Computed values

## Pd4Ru2Sc3Zr3 (#139), +0.8% biaxial strain in the (110) plane
PBEsol results
V/N: 17.4 Å3/atom

## Ba3OS2Se2Si (#8)
WC results
remark: doubtful: it includes the strain energy of another functional's geometry
formation energy from the elements: -1.88 eV/atom

## Al4As2NSb (#82)
HISS+SOC results
calculated band gap E_g: 0.96 eV

## AlSSi (#166), +0.75% biaxial strain in the (0001) plane
r²SCAN+D3(BJ) results
V/N: 21.5 Å3/atom